Simulation summary

- the gas-phase dissociative electron attachment e⁻ + GaMeI2 → GaI2 + CH3⁻: r2SCAN-D4//ωB97X-D3(BJ) (remark: not checked against measurements) thermodynamic energy threshold E_thr at 0 K 2.85 eV
- substitutional Sn at a lattice site 1.9 Å below the ferromagnetic Co(0001) surface: rev-vdW-DF2 signed vertical distance of Sn above the clean slab's top atoms -1.90 Å, shift of Sn from its lattice site 0.05 Å, shortest Sn–Co distance 2.55 Å, Bader charge of the tin atom 0.42 e, change in the slab's magnetic moment -3.4 μB, maximum atomic displacement d_max in the host 0.21 Å
- α-N4Si3, Ta_{i} defect: HSE06 (remark: a lower state may be missing; spin-orbit coupling matters here, and is left out; less sure for a partly filled d or f shell; the carriers may be the host's own; a charge may not be stable; the host's gap may be too narrow; this method missed its lab check) (2−/3−) level relative to the valence band maximum 5.60 eV, (2−/3−) level's depth below the conduction band minimum 0.53 eV
- W in Im-3m, He trapped at a vacancy: PBEsol on rescaled r2SCAN geometries (remark: not checked against measurements) log₁₀ cv for 50% He trapping at 100 °C (cv in vacancies per host atom) -61.7, log₁₀ cv for 50% He trapping at 400 °C (cv in vacancies per host atom) -33.9, log₁₀ cv for 50% He trapping at 800 °C (cv in vacancies per host atom) -20.9